{"formula": "PtCu7", "sg": "Fm-3m", "xc": "DFT (r2SCAN)", "shear modulus μ [GPa]": 67, "modulus of elasticity [GPa]": 178}
{"formula": "Cs2Sb3", "sg": "Fmmm", "xc": "r²SCAN+rVV10", "shear modulus μ [GPa]": 4, "modulus of elasticity [GPa]": 12}
{"formula": "Zn(OH)2·H2O", "sg": "P31c", "xc": "DFT (r2SCAN)", "shear modulus μ [GPa]": 10, "modulus of elasticity [GPa]": 27}
{"formula": "Tb2Hf2O7", "sg": "Fd-3m", "xc": "DFT (r2SCAN)", "shear modulus μ [GPa]": 105, "modulus of elasticity [GPa]": 264}